DFT results

Calculations on HfWSn (space group I4/mmm) with HSE06 yield a volume per atom of 20 Å3/atom.
Experiment gives FeAsTe (P21/c) a density of 7.98 g/cm³ (arsenopyrite type, 298 K, X-ray density). With HSE06, we obtain for arsenopyrite-type FeAsTe a lattice parameter along the a axis of 6.154 Å, a unit-cell edge length b of 6.108 Å, a c lattice constant of 6.180 Å, a mass per unit volume of 8.119 g/cc, an average nearest-neighbor distance of 2.392 Å and a lattice parameter β (conventional cell) of 114.5 deg.
Calculations on BaInO6I (space group P312) with GAM yield a static dielectric constant ε_0 of 10.
Calculations on Nb₂Cu (space group I4/mcm) with optB88-vdW yield a density of states within about 0.2 eV of the Fermi energy of 0.969 states/eV per atom.